Computed values

formula & space group & theory & remark & result \\
\hline
Ta$_2$VO$_6$ & P4$_2$/mnm, tetragonal & PBEsol & not the ground state; doubtful: the moment doesn't fit the electron count, so bands are partly filled on this k-mesh & maximum local spin moment 1.950 μB \\
SrSc$_2$S$_3$O & Cmc2$_1$, orthorhombic & r2SCAN & - & electron effective mass m* 0.62 m0 \\